At the HSE06@PBE level, the (110) surface of chalcopyrite AgGaS2 (I-42d) (4.0 Å film) shows an IP of 7.10 eV. At the DFT-LDA level, a sheet of Sb2Te3 (R-3m) (1 layer) shows an IP of 5.13 eV. According to LAK, a nanosheet of AlIn3Ga2Se6 (remark: doubtful) has an IP of 6.14 eV. At the DFT (PBE) level, the (11-20) surface of Mg2HgZn2Te5 (R3m) (9.1 Å film) shows an IP of 5.42 eV. At the DFT (PBEsol) level, the (11-20) surface of KYF4 (R-3m) (4.0 Å film) shows an IP of 7.86 eV. According to HSE06@PBE, Se substituting for Te (next to 2 Bi and 1 Sb) in a sheet of BiSbTe3 (1 in 12) (remark: doubtful) has an IP of 5.28 eV. According to DFT (PBE), a (100) film of ZrO2 (about 10 Å thick) has an IP of 7.29 eV. At the DFT (PBEsol) level, the (11-20) facet of KScO2 (R-3m, #166) (4.8 Å thick layer) shows an IP of 3.37 eV.